First-principles data

HSE06 gives Cr3NbV2N6 in P3m1 (remark: doubtful) a maximum spin magnetic moment on a single atom of 2.742 μB.
rVV10 gives NiTa2Cl12 in P-1 (-3.6% uniaxial strain along [100]) a maximum spin magnetic moment on a single atom of 1.468 μB, an E<sub>strained</sub> − E<sub>unstrained</sub> of 4.283 meV atom⁻¹ and a uniaxial stress (tension positive) of -1.642 GPa.